Simulation summary

Crystal & Symmetry & System & Method & Remark & Result \\
\hline
tetragonal ZnLi$_{2}$GeTe$_{4}$ & I$\bar{4}$ & - & PET-OMat-S (machine-learned potential) & - & minimum optical phonon frequency ω$_{min}$ at the Γ point (imaginary modes negative) 42.56 cm⁻¹ \\
orthorhombic Sc$_{3}$GeTe$_{2}$ & Immm & at the lattice parameters of Sc$_{3}$SiTe$_{2}$ & PET-OMAD-S (machine-learned potential) & - & minimum optical phonon frequency ω$_{min}$ at the Γ point (imaginary modes negative) 70.40 cm⁻¹ \\
trigonal TaZrLaO$_{6}$ & P$\bar{3}$1c & - & PBEsol & - & minimum optical phonon frequency ω$_{min}$ at the Γ point (imaginary modes negative) 70.06 cm⁻¹; orientationally averaged electronic relative permittivity ε$_{r}$,∞ 4.582; long-wavelength index of refraction (isotropic average) 2.140; optical anisotropy Δn (n$_{e}$ − n$_{o}$) -0.194 \\
orthorhombic HfNa$_{2}$Cs$_{2}$Te$_{4}$ & C222 & - & LDA & - & atomic volume 39.5 Å^3/atom \\
cubic PbCoIrMn & F$\bar{4}$3m & P = 12 GPa & PBEsol+DMFT & - & largest persistent d-electron local moment in the paramagnet 3.731 μB; largest instantaneous d-shell moment m$_{inst}$ 3.858 μB \\
orthorhombic Sn$_{2}$Si$_{4}$GeC & Cmm2 & - & PET-MAD-S 1.6 (machine-learned potential) & - & modulus of rigidity (Hill average) 45.40 GPa; Hill Young's modulus E$_{H}$ 115.8 GPa; highest phonon frequency at q = 0 for the cell used in the calculation 566.2 cm⁻¹; alloy formation enthalpy from the Cmm2 parent compounds Sn$_{2}$Si$_{5}$C and Sn$_{2}$Ge$_{5}$C -10.32 meV/atom; VRH Poisson's ratio 0.275; estimated Vickers hardness (empirical correlation) 6.856 GPa \\
tetragonal ZrScN$_{2}$ & P4/mmm & - & PBEsol & - & minimum optical phonon frequency ω$_{min}$ at the Γ point (imaginary modes negative) 247.4 cm⁻¹ \\
Ni3Sn & I4/mmm & -2% biaxial strain in the (110) plane & r2SCAN & - & lattice constant a 3.781 Å; lattice parameter c 6.919 Å; mass per unit volume 9.909 g/cm^3; avg. NN distance r$_{NN}$ 2.562 Å; shortest Sn–neighbor distance in the first coordination shell 2.562 Å; longest center-to-vertex distance in the Sn coordination polyhedron 2.731 Å \\
orthorhombic MoTiC & Pmn2$_{1}$ & - & PET-OMAD-S (machine-learned potential) & without LO-TO splitting & highest phonon wavenumber at q = 0 (without LO–TO splitting) 686 cm⁻¹ \\
cubic GaAuYLi & F$\bar{4}$3m & - & LDA & - & CBM effective mass 0.64 m₀ \\
hexagonal Ag$_{4}$V$_{3}$ & P6/mmm & - & r2SCAN & - & ab-plane electron-phonon resistivity at 300 K 48.77 μΩ-cm; c-axis electron-phonon resistivity at 300 K 72.81 μΩ-cm; total EPC strength λ 1.218; 300 K electron mean free path 3.591 nm \\
trigonal Sn$_{3}$Ti$_{2}$C$_{5}$ & P3m1 & - & r2SCAN-L & - & computed smallest valence-to-conduction band gap at the same k-point 1.662 eV \\